First-principles data

Compound & Symmetry & System & Method & Remark & Electron work function [eV] & experimental value \\
\hline
PdIn & Pm-3m & (110) surface, 9.2 Å film & DFT (PBEsol) & - & 4.6 & - \\
niobium phosphide(110) surface & I4_1md, No. 109 & 5.9 Å film & DFT (PBE) & - & 3.7 & - \\
1T-titanium diselenide & P-3m1, No. 164 & ultrathin sheet, 1 layer & DFT (PBEsol) & - & 5.4 & - \\
Cu-Sn-Bi compound Cu2SnBi & P-6m2, No. 187 & (11-20) facet, 8.5 Å film & DFT (PBEsol) & - & 4.5 & - \\
FeB-type hafnium monosilicide(100) surface & Pnma, No. 62 & 10.2 Å film & DFT (PBE) & - & 2.7 & - \\
FeTi2S2Se2(010) surface & C2/m, No. 12 & 8.4 Å film & DFT (PBEsol) & doubtful & 4.8 & - \\
Rh-Cu-Al compound RhCuAl4 & I422, No. 97 & (100) facet, 8.9 Å film & DFT (PBE) & - & 4.3 & - \\
ThCr2Si2-type BaRh2As2(101) surface & - & 11.5 Å film & r2SCAN+rVV10 & - & 4.1 & - \\
Mg2Hg & Pnma & (100) surface, 6.1 Å film & r2SCAN meta-GGA & - & 3.6 & - \\
NbPdSi (niobium palladium silicide) & Pnma, No. 62 & (001) facet, 3.7 Å film & DFT (PBE) & - & 4.2 & - \\
CoNi2Si6 (cobalt nickel silicide) & I4/mmm, No. 139 & (100) facet, 5.7 Å film & DFT (PBE) & - & 4.9 & - \\
ZrPtGe2 (zirconium platinum germanide) & Pmn2_1, No. 31 & (010) facet, 12.5 Å film & SCAN & - & 3.9 & - \\
Y-Pt-Zn compound Y2PtZn & P4/mmm, No. 123 & (110) facet, 5.0 Å film & DFT (PBE) & - & 3.3 & - \\
HfTiGeSi3 & C2 & (100) surface, 6.5 Å film & DFT (PBEsol) & - & 4.2 & - \\
Au & Im-3m & (110) surface, 4.6 Å film & PBE+D3(BJ) & - & 5.3 & Au (fcc, Fm-3m): work function 5.2 eV (single crystal, (110) face) \\
Pt3S2Se4(010) surface & C2/m, No. 12 & 5.6 Å film & DFT (PBE) & doubtful & 5.4 & - \\
Pt6STe5(010) surface & Cm, No. 8 & 5.8 Å film & DFT (PBEsol) & - & 4.7 & - \\
nickel subsulfide & - & film, in (10-11) orientation,, about 12 Å thick, with Ga for the outermost Ni & revPBE & - & 4.1 & - \\
Th2S3-type titanium(III) oxide(001) surface & - & 8.1 Å film & DFT-LDA & - & 3.8 & Ti2O3 (R-3c): work function 3.9 eV (single crystal, (10-12) face, UHV cleaved) \\
beta-LiPb(110) surface & - & 14.9 Å film & DFT (PBEsol) & - & 3.6 & - \\
HfZr2N3 (hafnium zirconium nitride) & C2/m, No. 12 & (010) facet, 4.8 Å film & optB88-vdW & - & 3.7 & - \\
RhIrO4 (rhodium iridium oxide) & Cmmm, No. 65 & (100) facet, 9.6 Å film & DFT (PBE) & - & 6.3 & - \\
NbSSe & - & ultrathin sheet & RPBE & doubtful & 5.2 & - \\
1T-TiSSe & - & ultrathin sheet, 1 layer & r2SCAN meta-GGA & doubtful & 5.5 & - \\